Calculated properties

formula & symmetry & system & method & remark & result \\
\hline
the gas-phase abstraction Ni(acac)2 + Cl → Ni(CH3C(O)CHC(CH2)O)(acac) + HCl & - & acac: acetylacetonate & ωB97M-V//ωB97X-D3(BJ) & this method missed its lab check on transition metals' reaction enthalpies; a ground state's spin is unsure & enthalpy of reaction at 298 K -37.3 kJ mol⁻¹; ΔrG(100 °C, 1 bar) -45.5 kJ mol⁻¹; ΔrG(200 °C, 1 bar) -48.1 kJ mol⁻¹; ΔrG(300 °C, 1 bar) -50.7 kJ mol⁻¹; ΔrG(400 °C, 1 bar) -53.5 kJ mol⁻¹ \\
N on O's site in amorphous In-Ga-Zn oxide (In:Ga:Zn = 1:2:1) & - & at an O site originally bonded to Ga at 1.84 Å, Ga at 1.93 Å, In at 2.10 Å, Zn at 2.30 Å, Fermi level at the conduction band minimum, against ½N2 and ½O2 & DD-PBE0 & a learned potential made the glass; not checked against measurements, and a related check on crystals missed; a single hole may be bound too weakly; one site in one model & energy required to form the defect in charge state 0 4.68 eV \\
TiSi2 (titanium disilicide) & Fddd, #70 & C54 structure, axes b < a < c, in tension along [011], other stresses relaxed & DFT-PBEsol & the same calculation in r2SCAN missed its lab check; in r2SCAN an instability sets in before the peak & ideal strength in tension (first peak of the true stress vs. strain curve) 28.3 GPa \\
aqueous cleavage of the Si-O bond of Si(OH)-O at a corner of the cube Si8O12, whose other corners bear H (a cluster model of SiO2) by water & - & 3 further explicit waters, in pure water, associative path & ωB97M-V/C-PCM//B3LYP-D4 & this method missed its lab check; the change with temperature is unreliable & base-10 logarithm of the per-bond Eyring rate (s⁻¹) in neat water at 80 °C -4.0; base-10 logarithm of the per-bond Eyring rate (s⁻¹) in neat water at 160 °C -2.6 \\
amorphous Si3N4 with 4.3×10¹⁴ cm⁻² NH2 and 4.3×10¹⁴ cm⁻² NH & - & reaction [C2H3O2]* + HfCp2Me2 → Me* + [C2H3O2]Hf(C5H5)2Me (HfCp2Me2 = bis(cyclopentadienyl)dimethylhafnium) at a full inhibitor layer of acetic acid (bound by AcOH + NH2* → C2H3O2* + NH3; 4.3 per nm²), less one molecule per cell,, 1.16 nm² cell & rev-vdW-DF2//r²SCAN+rVV10 & not checked against measurements; its edge-sharing tetrahedra may be unusually reactive; one patch of a glass that a learned potential made; the slab has a lower form & transition-state energy relative to the separated reactants 1.26 eV; ΔE‡ (from the adsorbed state) 2.06 eV; ΔE_rxn (separated reactants → adsorbed products) -1.49 eV; ΔE, separated reactants → separated products -0.86 eV \\
clean W(110) & - & reaction [S]* + MoF6 → F* + [S]MoF5* at a full inhibitor layer of butanethiol (bound by BuSH → C4H9* + S* + ½ H2; 2.7 per nm²), 1.48 nm² cell & rev-vdW-DF2//r²SCAN+rVV10 & not checked against measurements & ΔE_rxn (separated reactants → adsorbed products) -1.18 eV; ΔE, separated reactants → separated products 4.00 eV \\
TaN (tantalum(III) nitride) & P-6m2, #187 & randomly distributed substitutional O on N sites, 5.9 per 100 lattice sites, or 12% of the N sites & r²SCAN on PBEsol geometries & - & electronic density of states at the Fermi energy, N(EF) 0.16 states/(eV atom) \\
cyclo[C(CH2CH3)CH2CH2CH2CHCH]* → cyclo[C(CH2CH3)CH2CH2CHCHCH]* + H* on Ru(10-15) & - & - & r²SCAN+rVV10//rev-vdW-DF2 & the same calculation in rev-vdW-DF2 missed its lab check & reaction barrier measured from the adsorbed reactant 0.38 eV \\
hydrogenated amorphous silicon carbonitride (a-SiCN:H, 21 at.% H, Si46N32C26H28 cell) & - & reaction Si-N + H2O → Si-OH + H-N of one molecule with one Si-N bond, mean over 3 typical bonds & PBE0-D3(BJ) on r²SCAN+rVV10 geometries & barely checked against measurements; the glass is a bond-switching model; this glass's gap and easiest reactions may be those of defects; probably about 0.2 eV too low, to judge by coupled cluster on molecules; many such bonds gave no path; at some sites the attacked bond doesn't fully break; at some sites a higher saddle may lie on the way; at some sites it includes the molecule's move from another atom, where it may react more easily & barrier height from the molecule's lowest-energy configuration adjacent to the bond 1.80 eV \\
C at the Cu(111)/h-BN interface (coherent, 2 BN layers) & - & one solute atom per 0.66 nm², matched at 1:1 surface cells, rotated by 0°, BN strained by 0.7% and 0.7% & r²SCAN+rVV10 & the same calculation in r2SCAN missed its lab check; an idealized interface, with no sites tried inside the BN; may not be fully relaxed & effect of solute on work of separation, per solute atom, Rice-Wang (positive = cohesion-enhancing, negative = embrittling), Cu-side fracture surface carrying the solute -0.02 eV; areal change in interface separation energy caused by the solute, solute left on the Cu surface 0.00 J/m^2 \\
gas-phase dissociation AlH3(thf) → AlH2(thf) + H & - & thf: tetrahydrofuran & B2GP-PLYP-D3(BJ)//ωB97X-D3(BJ) & not checked against measurements & BDE at 0 K 3.64 eV \\
AsH3 adsorbed on an α-cristobalite SiO2(101) slab carrying 4.9 Si-CH3 per nm² & - & coverage 0.61 per nm², intact & r²SCAN+rVV10 & not checked against measurements & adsorption energy E_ads (negative = exothermic) -0.18 eV \\
[VO2(OH)2]⁻ in aqueous solution & - & tetrahedral, singlet & ωB97M-V/SMD//B3LYP-D4 with no outer waters & - & lowest vanadium–oxido Wiberg bond order 1.68; greatest Wiberg BO of any V–oxo bond 1.69; Wiberg index for the vanadium–hydroxide bond 0.76 \\
low-density amorphous InGaZnO4 (4.75 g/cm³) & - & Zn atom (bonded to 4 O at 1.94 to 2.01 Å), defect-free, quenched sample 5 & r²SCAN with semicore states & such values missed their lab check; a learned potential made the glass & QCC C_Q for Zn-67 -15.0 MHz \\
the gas-phase silylation TaCl5 + SiH2Cl2 → Ta(SiHCl2)Cl4 + HCl & - & - & ωB97M-V//ωB97X-D3(BJ) & - & Eckart tunneling correction factor for the highest transition state at 100 °C 1.1; Eckart tunneling correction factor for the highest transition state at 200 °C 1.1; Eckart tunneling correction factor for the highest transition state at 300 °C 1; Eckart tunneling correction factor for the highest transition state at 400 °C 1 \\
gaseous TiCl4 & - & 10 Pa in 100 Pa of N2 & unimolecular rate theory on PBE0-D3(BJ) & the same calculation in ωB97M-V missed its lab check on main-group rates & log10(k_max / s⁻¹) for total one-step unimolecular decomposition at 100 °C, with k_max an upper bound -34.4; log10(k_max / s⁻¹) for total one-step unimolecular decomposition at 200 °C, with k_max an upper bound -23.9; log10(k_max / s⁻¹) for total one-step unimolecular decomposition at 300 °C, with k_max an upper bound -17.2; log10(k_max / s⁻¹) for total one-step unimolecular decomposition at 400 °C, with k_max an upper bound -12.6 \\
6-cation-layer free-standing (10-10) slab of hexagonal wurtzite ZnO (P63mc) & - & 2×1 cell, with 1 × (O replaced by 2 Cl) on each face per 34 Å² cell & r²SCAN+rVV10 & not checked against measurements & interlayer spacing between cation layers 1 and 2 (numbered from the surface, averaged over both faces) 2.834 Å; interlayer spacing between cation layers 2 and 3 (numbered from the surface, averaged over both faces) 2.800 Å; interlayer spacing between cation layers 3 and 4 (numbered from the surface, averaged over both faces) 2.801 Å \\
4H-carborundum & - & H-C pair (H_i–C_i), 4H polytype, charge 0, spin 1/2, about Cs symmetry, nucleus: Si with 4 C at 1.81 to 1.89 Å, 2.59 Å from the atom with the most spin, mean of 2 alike & DFT-HSE06 & the isotropic part lacks core polarization & isotropic hyperfine interaction with the ²⁹Si nucleus -86.4 MHz; b(²⁹Si) (A∥ = a + 2b) -7.14 MHz \\
rutile germanium(IV) oxide & - & B substituting for O & DD-RSH-CAM & - & highest stable charge state 5 e; lowest stable charge state -1 e \\
Sc-decorated Σ11 (113)[1-10] STGB of FCC Cu & - & substituting for Cu, 4.72 solute atoms per nm² & PBEsol + Landauer transport & the same calculation in r2SCAN missed its lab check on pure metals' clean boundaries; may not be converged & added area-specific resistance vs. the undoped boundary 0.433 fΩ m²; Sharvin-corrected specific resistance 0.498 fΩ m²; mean electron reflectance 36.1 %; ballistic Landauer conductance per unit area 0.7259 ×10¹⁵ S/m² \\
H atom loss from gas-phase WH2F3⁻ to give WHF3⁻ & - & - & ωB97M-V//ωB97X-D3(BJ) & not checked against measurements; a ground state's spin is unsure; spin-contaminated & energy change on dissociation at 0 K 2.86 eV \\
CH2CNCH* dissociation to CHCNCH* + H* on the IrAl(110) surface exposing both Al and Ir & - & - & RPBE//rev-vdW-DF2 & - & reaction barrier measured from the adsorbed reactant 0.58 eV \\
gas-phase dissociation VCl3(NMe2)⁺ → VCl3 + NMe2⁺ & - & - & ωB97M-V//ωB97X-D3(BJ) & not checked against measurements; the double hybrid and the other functionals disagree; a ground state's spin is unsure; the ion is taken intact, though it has a lower isomer & energy change on dissociation at 0 K 2.77 eV \\
the gas-phase dissociation Zn(OH) → Zn + OH & - & - & CCSD(T)//ωB97X-D3(BJ) & not checked against measurements & BDE at 0 K 1.84 eV \\
gas-phase dissociation AsH2(SiMe3) → AsH2 + SiMe3 & - & - & CCSD(T)//ωB97X-D3(BJ) & not checked against measurements & BDE at 0 K 2.92 eV \\
monoclinic (P21/c) Hf0.5Zr0.5O2 with Y on 6.25% and Sc on 6.25% of cation sites and compensating vacancies on 3.12% of O sites & - & stress-free, one quasi-random Hf14Zr14Y2Sc2O62 cell & DFT-PBEsol & not checked against measurements & theoretical energy gap (counting any defect levels) 3.66 eV \\
metathesis reaction TaF5 + AlI3 → TaF4I + AlFI2 in the gas phase & - & - & ωB97X-D3(BJ) & - & length of the newly formed Ta–I bond in the first product 2.60 Å; Mayer bond order of the first product's new tantalum–iodine bond 1.23; Hirshfeld atomic charge of tantalum in product 1 0.86 e; r(Al–F) for the bond formed in the second product 1.64 Å; Mayer bond order between the newly bonded Al and F atoms in the second product 1.14; Hirshfeld charge at the Al center of the second product 0.50 e \\
amorphous HfO2 with 6.7 OH per nm² & - & reaction O-H* + HfCp(NMe2)3 → O-Hf(NMe2)3* + CpH (HfCp(NMe2)3 = (cyclopentadienyl)tris(dimethylamido)hafnium), 1.19 nm² cell, gas at 10 Pa & transition-state theory on optB88-vdW//r²SCAN+rVV10 & r2SCAN+rVV10 missed its lab check on sticking probabilities; a higher saddle may lie on the way; crowded by its periodic images; includes a rearrangement of the surface; one patch of a glass that a learned potential made; other bonds change too; with estimated vibrations & log10 of the net turnover frequency in s⁻¹ at 150 °C, neglecting competing reactions 1.2; log10 of the net turnover frequency in s⁻¹ at 250 °C, neglecting competing reactions 0.0; log10 of the net turnover frequency in s⁻¹ at 350 °C, neglecting competing reactions -1.2; log10 of the net turnover frequency in s⁻¹ at 450 °C, neglecting competing reactions -2.0 \\
zinc-blende SiGe & F-43m & Ta migration by the interstitial mechanism, an ordered alloy, path: the lowest for long-range travel, charge +1 & DFT-HSE06 & not checked against measurements & E_mig 2.01 eV; migration volume (positive if pressure raises the barrier) 14.6 Å^3; strain derivative of the migration barrier for biaxial strain in the (001) plane (tensile positive), minimum over orientations -104 meV/%; strain derivative of the migration barrier for biaxial strain in the (001) plane (tensile positive), maximum over orientations -98 meV/%; (∂Em/∂ε)_min over orientations, uniaxial stress along [110], tension positive -87 meV/%; upper limit over orientations of the slope of hopping barrier versus tensile strain, uniaxial loading along [110] -13 meV/% \\
rutile cell of 8 TiO2 formula units in which hafnium replaces 1 of the titanium atoms & - & (110) film clamped to the lattice of IrO2, space group Imm2, the ideal rutile cell's axes a ≤ b, single domain at 0 K and fixed strain & r²SCAN+rVV10 with PBEsol's Born charges and ε∞ & this method missed its lab check; functionals give different space groups; for one orientation of the dopants; the cell is polar, so this may be a frozen ferroelectric's response; undoped rutile TiO2 comes out much too soft & orientationally averaged static dielectric constant 285; static dielectric constant εs normal to the film plane 267; static dielectric tensor component εaa 366; static κ along the b axis 366; zero-frequency relative permittivity for E ∥ c 123 \\
e + Ni(CO)2 → CO + Ni(CO)+ + 2e (dissociative ionization, gas phase) & - & - & B2GP-PLYP-D3(BJ)//ωB97X-D3(BJ) & not checked against measurements & 0 K thermochemical threshold energy 10.74 eV \\
substitutional N on the O site plus added F near the a-SiO2/a-InGaZnO4 heterointerface (interface model 2) & - & 1.5 Å into the amorphous InGaZnO4 from interface 1 & HISS & one site in one model; an unsure charge correction; includes a wider rearrangement of the stack; not checked against measurements & binding energy of F relative to a free F atom (positive if bound), charge state +3 before and after binding 3.50 eV \\